Calculated properties

compound, space group, case, method, remark, electron affinity (EA) [eV]
(001)-oriented triclinic La₃SiI₅ surface, "P-1, No. 2", 9.1-Å-thick slab, HSE06, -, 3.24
monoclinic InSb₃SeTe₅, "Pm, No. 6", "free-standing 2D crystal, 2-layer", optB88-vdW, doubtful, 4.86
(110)-oriented tetragonal Y₂Sc₂InN₅ surface, "I4/mmm, No. 139", 9.5-Å-thick slab, LDA, -, 3.13
Ge2N2O, Cmc21, "(010) surface, 5.8 Å film", HSE06@PBE, -, 4.65